We ran DFT (LDA) on CaTl2SiSe4 (space group I-42m) and found that its volume is 25.3 Å³ per atom.